With PBEsol ΔSCF on r²SCAN+rVV10 geometries, we obtain for a surface Si atom (bonded to 2 F and 2 O; 1.5 Å below the surface's top heavy atom) of amorphous SiO2 with 4.1 F per nm² (remark: its lab check passed, but had no case like this; one small patch, and a learned potential made the glass; the surface is metastable, as it has a lower form) a core-level Si 2p3/2 binding energy (from the vacuum level, calibrated to one measured line) of 110.00 eV and a core-level Si 2p3/2 binding-energy shift (relative to the substrate's own line) of 0.75 eV.

Calculations on a surface Si atom (bonded to H and 3 Si; 0.5 Å below the adsorbate-free surface's top heavy atom) beside reacted B2H6 (rearranged) on clean (100) surface of silicon with p(2×2) ordering of buckled dimers (surface coverage 0.85 nm⁻²) with PBEsol ΔSCF on r²SCAN+rVV10 geometries (remark: its lab check passed, but had no case like this; other products may be lower) yield a core-level Si 2p3/2 binding energy (from the vacuum level of the adsorbate-free surface, calibrated to one measured line) of 104.92 eV and a core-level Si 2p3/2 binding-energy shift (relative to the substrate's own line) of 0.58 eV.

With r²SCAN ΔSCF on r²SCAN+rVV10 geometries, we obtain for a surface Si atom (bonded to 4 Ni and Si, and to Si of the adsorbate; 0.1 Å above the adsorbate-free surface's top heavy atom) beside reacted SiH2Cl2 (split into ClH2Si (on Ni and Si) and Cl (on Si)) on clean NiSi(010) slab (Miller indices referred to the Pnma cell with b shortest) (surface coverage 0.89 nm⁻²) (remark: its lab check passed, but had no case like this; the thin slab distorts; the surface is metastable, as it has a lower form; other products may be lower) a core-level Si 2p3/2 binding energy (from the Fermi level, calibrated to one measured line) of 99.14 eV, a core-level Si 2p3/2 binding-energy shift (relative to the substrate's own line) of -0.43 eV, an initial-state part of the Si 2p3/2 shift (relative to the substrate's own line) of -0.46 eV and a final-state (screening) part of the Si 2p3/2 shift (relative to the substrate's own line) of 0.03 eV.

With PBEsol ΔSCF on r²SCAN+rVV10 geometries, we obtain for a surface Si atom (bonded to Si and 4 Ti, and to Hf of the adsorbate; level with the adsorbate-free surface's top heavy atom; one of 2 alike) beside intact adsorbed HfI4 on bare C54-TiSi2(001) (coverage 0.64 per nm²) (remark: its lab check passed, but had no case like this; the thin slab distorts; the surface is metastable, as it has a lower form) a core-level Si 2p3/2 binding energy (from the Fermi level, calibrated to one measured line) of 99.13 eV and a core-level Si 2p3/2 binding-energy shift (relative to the substrate's own line) of -0.02 eV.

Calculations on a surface Si atom (bonded to 3 Co and 3 Si, and to O of the adsorbate; 0.1 Å below the adsorbate-free surface's top heavy atom) beside intact adsorbed SiMe3(OH) on clean CoSi2(111) surface with Si–Co–Si trilayer termination (surface coverage 0.91 nm⁻²) with r²SCAN ΔSCF on r²SCAN+rVV10 geometries (remark: its lab check passed, but had no case like this) yield a core-level Si 2p3/2 binding energy (from the Fermi level, calibrated to one measured line) of 99.70 eV, a core-level Si 2p3/2 binding-energy shift (relative to the substrate's own line) of 0.31 eV, an initial-state part of the Si 2p3/2 shift (relative to the substrate's own line) of 0.36 eV and a final-state (screening) part of the Si 2p3/2 shift (relative to the substrate's own line) of -0.05 eV.

Calculations on a Si atom (in ClH7HfN3Si; bonded to 2 H, 2 N and Cl) of the adsorbed product of the step Hf-N-H* + SiH2Cl2 → Hf-N-SiH2Cl* + HCl (earlier: HfCl4 binds at N-H and loses Cl as HCl, then NH3 replaces the grafted group's Cl with NH2, releasing HCl (three times)) on β-Si3N4 (0001) facet functionalized with NH2 at 6.0/nm² and NH at 6.0/nm² (surface coverage 0.67 nm⁻²) with r²SCAN ΔSCF on r²SCAN+rVV10 geometries (remark: its lab check passed, but had no case like this; the product may have lower forms) yield a core-level Si 2p3/2 binding energy (from the vacuum level of the adsorbate-free surface, calibrated to one measured line) of 104.03 eV, a core-level Si 2p3/2 binding-energy shift (relative to the substrate's own line) of -0.64 eV, an initial-state part of the Si 2p3/2 shift (relative to the substrate's own line) of -1.03 eV and a final-state (screening) part of the Si 2p3/2 shift (relative to the substrate's own line) of 0.39 eV.

With PBEsol ΔSCF on r²SCAN+rVV10 geometries, we obtain for a Si atom (in C3H9Si; bonded to 3 C, and to O of the surface) of reacted SiMe3Cl (split into C3H9Si (on O) and Cl (on Mo)) on Mo(110) surface with a 1/2 ML (2×1) oxygen overlayer in threefold sites (surface coverage 0.89 nm⁻²) (remark: its lab check passed, but had no case like this; other products may be lower) a core-level Si 2p3/2 binding energy (from the Fermi level, calibrated to one measured line) of 100.80 eV.